We ran LDA on KMnAs in P4/nmm and found that its computed E<sub>g</sub> is 0.4 eV.